{"formula": "GaN (wurtzite), Er content 8.33% of cation sites", "case": "no applied stress, one SQS realization with cell contents Ga44Er4N48", "xc": "r2SCAN+rVV10", "mean in-plane Born effective charge of Ga (plane normal to c) [e]": 2.66, "mean Z*33 of Ga (3 ∥ c) [e]": 2.78, "mean in-plane Born effective charge of Er (plane normal to c) [e]": 2.99, "mean Z*33 of Er (3 ∥ c) [e]": 3.31, "mean in-plane Born effective charge of N (plane normal to c) [e]": -2.68, "mean Z*33 of N (3 ∥ c) [e]": -2.82}
{"formula": "α-quartz SiO2(0001) with an initial geminal silanol density of 9.7 OH nm⁻², following HCl adsorption at 5.6 nm⁻²", "case": "simulation cell with a 1.44 nm² cross-section parallel to the surface", "xc": "r2SCAN+rVV10", "slab VBM vs. vacuum [eV]": -7.83, "lowest empty electronic level of the slab, measured from vacuum [eV]": -2.32}
{"formula": "dissociation of TeHF into TeF and H in the gas phase", "xc": "ωB97M-V//ωB97X-D3(BJ)", "remark": "not checked against measurements", "0 K bond dissociation energy [eV]": 2.59}
{"formula": "gas-phase DI channel e⁻ + IrBr3 → 2e⁻ + IrBr2⁺ + Br", "xc": "r2SCAN-D4//ωB97X-D3(BJ)", "remark": "not checked against measurements; a ground state's spin is unsure", "thermodynamic threshold (T = 0 K) [eV]": 11.70}
{"formula": "amorphous InGaZnO4", "case": "O atom (bonded to 2 In, 1 Ga and 1 Zn; 3.77 Å from the defect) at an O vacancy holding one H (charge +1; as H on metal; the missing O was bonded to 1 In, 1 Ga and 1 Zn; nearest metals In at 1.9 Å, Ga at 2.3 Å, Zn at 2.4 Å, In at 2.8 Å and In at 3.4 Å)", "xc": "r²SCAN", "remark": "not checked against measurements; a learned potential made the glass; without the cell's charged background, about 0.2 eV higher per unit of positive charge; with the core hole its sign may differ", "ΔEB(O 1s, initial state) with respect to the pristine-film O average [eV]": 0.57, "initial-state chemical shift of the O 1s XPS binding energy from the same atom's defect-free value [eV]": 0.09}
{"formula": "the gas-phase reaction Zr(OMe)3(OEt) → Zr(OH)(OMe)3 + C2H4", "xc": "transition-state theory on ωB97M(2)//PBE0-D3(BJ)", "remark": "not checked against measurements", "log10 of the high-pressure-limit rate constant in s⁻¹ at 200 °C": -16.9, "log10 of the high-pressure-limit rate constant in s⁻¹ at 300 °C": -11.4, "log10 of the high-pressure-limit rate constant in s⁻¹ at 400 °C": -7.6}
{"formula": "BPSG oxide with atomic ratios B/Si = 3/14 and P/Si = 2/14 (simulation cell Si28B6P4O75)", "case": "reaction P-O + NH3 → P-NH2 + H-O of one molecule with one P-O bond, at one 1.58 Å bond picked for a low transition state and for a low product, with the attacked P bonded to 4 O, and the leaving O to 1 P and 1 Si at an angle of 122° to the bond", "xc": "PBE0-D3(BJ) on r2SCAN+rVV10 geometries", "remark": "barely checked against measurements; the glass is a bond-switching model; probably about 0.2 eV too low, to judge by coupled cluster on molecules", "E(TS) − E(free molecule) − E(empty glass) [eV]": 1.04}
{"formula": "CHNCH on Si-terminated CoSi2(111)", "xc": "r2SCAN+rVV10//rev-vdW-DF2", "remark": "the same calculation in rev-vdW-DF2 missed its lab check", "ΔEf (vs. CH4(g), NH3(g), H2(g)) [eV]": 3.69}
{"formula": "cubic Sc2O3", "sg": "Ia-3, #206", "case": "nitrogen substituting for oxygen adjacent to hydrogen in an interstitial position, charge 0, C1 symmetry, local vibrational mode: the 2nd highest of 2, a bend or wag of H across its bond to N", "xc": "PBEsol at r2SCAN's lattice", "harm. freq. [cm-1]": 918}
{"formula": "an adlayer of cod on Cu(111)", "case": "0.9 nm² cell, cod: 1,5-cyclooctadiene", "xc": "rev-vdW-DF2", "remark": "at best metastable in rev-vdW-DF2; a forced packing, past saturation", "work function for an areal density of 4.4 adsorbates per nm² [eV]": 3.71, "layer-averaged Bader charge of the adsorbates at a surface density of 4.4 nm⁻² [e]": -0.15}
{"formula": "one He atom on free-standing pristine monolayer 1H-MoS2", "xc": "r2SCAN+rVV10", "remark": "r2SCAN+rVV10 missed its lab check on the few such cases measured", "relative energy of the membrane-crossing TS (free gas + sheet = 0) [eV]": 5.33, "energy of the physisorbed state relative to the separated adsorbate and surface [eV]": -0.010, "through-plane migration barrier (physisorbed state → TS) [eV]": 5.35}
{"formula": "gaseous FeS", "case": "name: iron monosulfide", "xc": "ωB97X-D3(BJ)", "zero point energy (ZPE) [eV]": 0.035, "harmonic wave number ν̃_harm [cm-1]": 558}
{"formula": "InP", "case": "indium-site vacancy, charge -2, spin 1/2, about C3v symmetry, nucleus: P with 3 In at 2.56 Å, with the most spin", "xc": "r2SCAN on HSE06 geometries", "N↑ − N↓ in the atom's Voronoi cell [electrons]": 0.705}
{"formula": "otherwise H-covered Si(110)", "case": "reaction SiH3CH3(g) → SiH3* + CH3* (dissociative adsorption) at two bonded surface atoms (bare Si and bare Si), 1.25 nm² cell", "xc": "HSE06-D3(BJ)//r2SCAN+rVV10 with a ωB97M-V cluster correction", "remark": "not checked against measurements", "E_ads before reaction (negative = bound) [eV]": -0.57, "reaction energy ΔE, separated reactants → product [eV]": -2.37}
{"formula": "vapor-phase conversion of PtCl2(CO)2 and BH3 into PtHCl(CO)2 and BH2Cl by exchange of ligands", "xc": "ωB97X-D3(BJ)", "molar reaction entropy ΔrS at T = 298 K and p = 1 bar [J/(mol K)]": 27.8, "reaction zero-point energy change ΔE_ZPE [kJ/mol]": 3.9}
{"formula": "non-crystalline In-Ga oxide of metal composition In:Ga = 1:1", "case": "In atom (bonded to 5 O at 2.04 to 2.32 Å), defect-free, melt-quenched sample 2", "xc": "HSE06 on r2SCAN geometries", "remark": "such values missed their lab check, which had only other elements; a learned potential made the glass; the sign means little, as η is near 1", "¹¹⁵In quadrupolar coupling constant C_Q [MHz]": -276}